r2SCAN run on low-density amorphous structure of InGaZnO4 at 5.24 grams per cubic centimetre, O atom (of a hydroxyl; neighbours Ga at 1.88 Å (which has 4 O), In at 2.15 Å (5 O); H at 0.966 Å; 0.97 Å from the defect) at interstitial H (charge +1; as a hydroxyl; nearest metals Ga at 2.4 Å, In at 2.6 Å, Zn at 3.2 Å, Zn at 3.4 Å and Ga at 3.8 Å) (remark: such values missed their lab check; a learned potential made the glass; the structure isn't a minimum in HSE06; the sign means little, as η is near 1) finished: ¹⁷O quadrupolar coupling constant C_Q = 7.49 MHz, quadrupole asymmetry parameter η = 0.90